DFT results

DFT (PBE) run on Co2GeSi (P21), (001) surface, 9.1 Å film finished: E_surf = 1.81 J m-2
DFT (PBE) run on YCrO3 (Pnma), (100) surface, 11.2 Å film (remark: not the ground state) finished: E_surf = 1.38 J m-2